Calculated properties

## In<sub>2</sub>GeSe<sub>4</sub> (space group C2/m)
r2SCAN+rVV10 results
average electron effective mass: 0.22 m₀

## C9H6AuClN3PS3 (space group P-1)
r2SCAN+rVV10 results
average electron effective mass: 8.70 m₀

## Ca<sub>2</sub>MgIrO<sub>6</sub> (space group C2/m)
r²SCAN results
average electron effective mass: 1.20 m₀

## C<sub>15</sub>H<sub>18</sub>Cl<sub>2</sub>S<sub>2</sub> (space group C2/c)
r2SCAN+rVV10 results
average electron effective mass: 6.00 m₀

## KNa<sub>2</sub>SmI<sub>6</sub> (space group R3)
r2SCAN+rVV10 results
average electron effective mass: 8.10 m₀

## Rb<sub>2</sub>CoRh<sub>2</sub>S<sub>4</sub> (space group Fmmm)
r²SCAN results
average electron effective mass: 2.30 m₀

## InSbSe (space group Cm)
r2SCAN+rVV10 results
average electron effective mass: 0.28 m₀

## KCmW<sub>2</sub>O<sub>8</sub> (space group C2/c)
r²SCAN results
average electron effective mass: 4.20 m₀

## Co<sub>2</sub>MnSe<sub>4</sub> (space group Fd-3m)
r²SCAN results
average electron effective mass: 0.85 m₀

## SrBiCuOSe<sub>2</sub> (space group P2<sub>1</sub>/m)
r²SCAN results
average electron effective mass: 0.44 m₀

## TaIrSe<sub>4</sub> (space group Pmn2<sub>1</sub>)
r2SCAN+rVV10 results
average electron effective mass: 0.97 m₀

## LiTlUS<sub>3</sub> (space group Cmcm)
r²SCAN results
average electron effective mass: 2.90 m₀

## potassium fluoroselenite (space group P2<sub>1</sub>/m)
r²SCAN results
average electron effective mass: 1.20 m₀

## C<sub>12</sub>H<sub>16</sub>O<sub>4</sub> (space group P-1)
r2SCAN+rVV10 results
average electron effective mass: 2.80 m₀

## CsPbErCl<sub>6</sub> (space group P312)
r2SCAN+rVV10 results
average electron effective mass: 2.70 m₀

## HgHfSe2 (space group R-3m)
r2SCAN+rVV10 results
average electron effective mass: 0.34 m₀